When WOF* → WF* + O* on the Si-terminated tetragonal WSi2(112) surface is calculated with rev-vdW-DF2, the W-O separation at the saddle point for the dissociating bond is 3.31 Å, the rigid-slab imaginary frequency at the first-order saddle point, given as a positive number is 87 cm^-1, the Bader charge on the adsorbate in the transition state (net) is -1.31 e and the E_ZPE(TS) − E_ZPE(IS) is -0.02 eV.